Sc2Hf2Ir3 [R-3m, #166], Pd_{Ir} defect (11-fold site), site fraction 1/21 by DFT-PBEsol => ΔE_sub 0.71 eV
Ba2CuGe2O7 [P-421m], P substituting for O (next to 2 Ge), 1 in 28 by DFT-HSE06 (remark: doubtful: it includes the strain energy of another functional's geometry) => ΔE_sub 5.98 eV
Sc2RuZn2 [I4/mmm, #139], In_{Zn} defect, site fraction 1/10 by DFT-r2SCAN => ΔE_sub 0.22 eV
Mg3V2O8 [Cmce], Ge substituting for V, 1 in 4 by DFT-HSE06 (remark: doubtful: it includes the strain energy of another functional's geometry) => ΔE_sub 5.43 eV